At the r2SCAN+rVV10 level, Er2Mg3Ru (P4/mmm, tetragonal) shows a modulus of rigidity of 34 GPa and a Young's modulus of 86 GPa.
According to DFT-r2SCAN, CeTi2O6 (C2/m, monoclinic) has a modulus of rigidity of 64 GPa and a Young's modulus of 169 GPa.
According to DFT-r2SCAN, MgTa2Ru3 (P4/mmm, tetragonal) has a modulus of rigidity of 113 GPa and a Young's modulus of 283 GPa.
According to DFT-PBEsol, YHfSn (P4/nmm) has a modulus of rigidity of 38 GPa and a Young's modulus of 99 GPa.